First-principles data

Within DFT (PBEsol), Th2RhCu2 (Cmcm) is found to have a rigidity modulus of 27 GPa and an elastic modulus of 75 GPa.
Within r2SCAN+rVV10, Sn3(SO4)2(SeO4)4 (P-1) is found to have a rigidity modulus of 28 GPa and an elastic modulus of 67 GPa.
PtBe12 (I4/mmm) was studied in r2SCAN meta-GGA, where its rigidity modulus equals 81 GPa and its elastic modulus equals 203 GPa.
CsLa4AlTiTa4O20 (P-1) was studied in r2SCAN meta-GGA, where its rigidity modulus equals 34 GPa and its elastic modulus equals 83 GPa.
SrLa2Rh4As4 (Pmmm) was studied in r2SCAN meta-GGA, where its rigidity modulus equals 47 GPa and its elastic modulus equals 122 GPa.
Within r2SCAN meta-GGA, TmNiC2 (Amm2) is found to have a rigidity modulus of 110 GPa and an elastic modulus of 274 GPa.
NaMnW2O8 (P-1) was studied in r2SCAN meta-GGA, where its rigidity modulus equals 49 GPa and its elastic modulus equals 124 GPa.
CaLu2ZrS6 (C2/m) was studied in r2SCAN+rVV10, where its rigidity modulus equals 33 GPa and its elastic modulus equals 80 GPa.
Within r2SCAN meta-GGA, Ni5Pd7 (C2/m) is found to have a rigidity modulus of 64 GPa and an elastic modulus of 171 GPa.
distorted 1T-NbTe2 was studied in r2SCAN+rVV10, where its rigidity modulus equals 26 GPa and its elastic modulus equals 65 GPa.
Within r2SCAN meta-GGA, KTaNbMoSi6N12 (P-6) is found to have a rigidity modulus of 59 GPa and an elastic modulus of 150 GPa.
Cs2Cd2O3 (P21/c) was studied in r2SCAN meta-GGA, where its rigidity modulus equals 22 GPa and its elastic modulus equals 58 GPa.
Within r2SCAN meta-GGA, MgMo2O7 (P21/c) is found to have a rigidity modulus of 18 GPa and an elastic modulus of 45 GPa.
Within r2SCAN meta-GGA, Y10Ge5Sb (Amm2) is found to have a rigidity modulus of 53 GPa and an elastic modulus of 128 GPa.
Within r2SCAN+rVV10, LiBeSb (F-43m) is found to have a rigidity modulus of 56 GPa and an elastic modulus of 128 GPa.
LaGaTe2 (P21/m) was studied in r2SCAN meta-GGA, where its rigidity modulus equals 31 GPa and its elastic modulus equals 76 GPa.